Computed values

| compound | symmetry | system | method | remark | result |
|---|---|---|---|---|---|
| Ti3SeS5 | R3, #146 | - | rVV10 | - | softest optical mode frequency at q = 0 (negative if unstable) 85.01 1/cm |
| PdCd2 | P-3m1 | - | DFT (PBEsol) | - | E_form -0.18 eV atom⁻¹ |
| Mg3Hg2Se3Te2 | Cm, #8 | - | r2SCAN meta-GGA | - | me* 0.14 m₀ |
| MnSn | P213, #198 | on the lattice of MnGe | DFT (PBEsol) | - | near-Fermi-level density of states (DOS, window half-width ≈ 0.2 eV) 0.942 states/eV per atom; spin polarization P close to the Fermi level 3.08 %; largest on-site spin moment 1.591 Bohr magnetons |
| ordered Ge1.5Si1.5C | R3m, #160 | - | BEEF-vdW | - | volume per atom 16.5 Å^3/atom |
| InAl4P3As2 | I-4m2, #119 | - | r2SCAN+D3(BJ) | - | volume per atom 22.1 Å^3/atom |
| Ba3P6N8O6 | P-3, #147 | - | DFT (PBEsol) | - | E_form -1.71 eV atom⁻¹ |
| NiZrF6 | R-3, #148 | - | HSE06 hybrid DFT | - | theoretical band-gap energy 6.37 eV |
| CsNa2Bi | Fm-3m | - | PBE0-1/3 | - | theoretical smallest valence-to-conduction band gap at the same k-point 1.506 eV |
| KNS3 | R3m, #160 | - | DFT (PBEsol) | - | softest optical mode frequency at q = 0 (negative if unstable) -42.04 1/cm |
| Y4CuAg3Sn2 | Cm, #8 | - | DFT-LDA | doubtful: it includes the strain energy of another functional's geometry | E_form -0.51 eV atom⁻¹ |
| LaAgPt2Al2 | Cccm, #66 | - | DFT (PBEsol) | - | bulk elastic modulus 134 GPa |
| MoSiC2 | Pmn21, #31 | - | r2SCAN meta-GGA | - | volume per atom 11.6 Å^3/atom |
| Rh2In2Sn | P-3m1 | +1.5% biaxial strain in the (0001) plane | DFT (PBEsol) | - | volume per atom 19.2 Å^3/atom |
| rhombohedral KNbO3 | - | -1% biaxial strain in the (0001) plane | DFT (PBEsol) | - | E(ε) − E(0) 2.381 meV atom⁻¹; average of the two in-plane principal stresses (tension taken as positive) -3.015 GPa |
| ordered Rb0.5Li0.5Br | Immm, #71 | - | r2SCAN meta-GGA | - | softest optical mode frequency at q = 0 (negative if unstable) 26.72 1/cm; average high-frequency dielectric constant 2.603; isotropically averaged refractive index n(λ → ∞) 1.613 |
| BaAu2GaGe | I-4m2, #119 | -2.25% biaxial strain in the (110) plane, other dimensions held | DFT (PBEsol) | - | theoretical band-gap energy 0.00 eV |
| Hg3PbS4 | P-43m, #215 | - | PET-OMAD-S (machine-learned potential) | doubtful: the cell and its end members may not have kept one structure | HgS–PbS mixing energy (F-43m endmembers as reference) 18.07 meV atom⁻¹ |
| Sn2TiTe6 | R-3 | - | rVV10 | doubtful: it relaxed to a cell whose proportions differ from the given one's by over 8% | E_form -0.26 eV atom⁻¹ |
| TiAu2 | I4/mmm, #139 | -2.4% biaxial strain in the (100) plane | MACE-MPA-0 (machine-learned potential) | without LO-TO splitting | maximum zone-center phonon frequency (no LO-TO splitting) 208 1/cm |
| YZn3N3 | P63/mmc | - | SOGGA11 | - | me* 0.16 m₀ |
| ordered As2Se0.5S0.5 | P-1, #2 | - | r2SCAN+rVV10 | doubtful: the gap is so narrow that the bands may be inverted | mh* (harmonic average over directions) 0.713 m₀ |
| HfNi6Sn | P-6m2, #187 | - | MACE-MPA-0 (machine-learned potential) | - | elastic stiffness c44 56.65 GPa; Poisson's ratio from the Hill-averaged bulk and shear moduli 0.344; speed of sound (longitudinal, polycrystalline) 4.945 km/s; transverse elastic wave velocity in the polycrystal 2.413 km/s; θD^el 343.9 K |
| Ba2ScZrO6 | Fm-3m, #225 | - | SevenNet-l3i5 (machine-learned potential) | - | speed of sound (longitudinal, polycrystalline) 6.277 km/s; transverse elastic wave velocity in the polycrystal 3.409 km/s; θD^el 457.3 K |